Calculated properties

Task: estimate the TPSS result for CrTi$_2$NbN$_4$ in R3m (remark: doubtful: it includes the strain energy of another functional's geometry).
Answer: enthalpy of formation -1.25 eV/atom

Q: What does PBEsol give for La$_2$Ga$_4$Si$_4$ON in P4/mmm?
A: The enthalpy of formation is -0.52 eV/atom.

Task: estimate the MS1 result for CaH$_2$S$_2$ in P-3m1 (remark: doubtful: it includes the strain energy of another functional's geometry).
Answer: enthalpy of formation -1.02 eV/atom

Q: What does PET-OMat-S (machine-learned potential) give for MgY$_2$Zn$_2$Cd$_2$ in P-1 (P-1 atomic arrangement with 43% mixed pairs)?
A: The enthalpy of formation is -0.29 eV/atom.

Task: estimate the SevenNet-l3i5 (machine-learned potential) result for PtZn7 in Fm-3m.
Answer: enthalpy of formation -0.18 eV/atom

Task: estimate the OFR2 result for Y$_3$Ni$_4$Pb$_4$ in Immm (remark: doubtful: it includes the strain energy of another functional's geometry).
Answer: enthalpy of formation -0.34 eV/atom

Q: What does r2SCAN give for Ga$_3$P$_2$As in Immm?
A: The enthalpy of formation is -0.03 eV/atom.

Q: What does LAK give for Hg$_4$SrAs$_2$ in R-3m?
A: The enthalpy of formation is 0.02 eV/atom.

Q: What does PET-OMAD-S (machine-learned potential) give for ordered Cd$_{0.4}$Hg$_{0.2}$Mg$_{0.4}$S$_{0.8}$Se$_{0.2}$ in C2 (C2 atomic arrangement with 56% mixed pairs)?
A: The enthalpy of formation is -0.78 eV/atom.

Task: estimate the PBEsol result for InCoS$_2$ in P6$_3$/mmc.
Answer: enthalpy of formation -0.42 eV/atom

Q: What does HSE06 give for CoIrNi$_4$Zn$_2$C$_2$ in I4/mmm?
A: The enthalpy of formation is -0.01 eV/atom.

Q: What does HSE06 give for GaSc$_3$N$_3$As in P3m1 (remark: doubtful: it includes the strain energy of another functional's geometry)?
A: The enthalpy of formation is -1.12 eV/atom.

Task: estimate the MS2 result for Al3In3P2Bi3Sb in Pmm2 (remark: doubtful: it includes the strain energy of another functional's geometry).
Answer: enthalpy of formation -0.07 eV/atom

Q: What does PBEsol give for MnRu$_4$Sn$_3$ in I4/mmm?
A: The enthalpy of formation is -0.08 eV/atom.

Q: What does PBEsol give for Pd$_3$Se$_2$ in R32?
A: The enthalpy of formation is -0.30 eV/atom.

Task: estimate the rSCAN result for TaIr$_7$ in Fm-3m (remark: doubtful: it includes the strain energy of another functional's geometry).
Answer: enthalpy of formation -0.31 eV/atom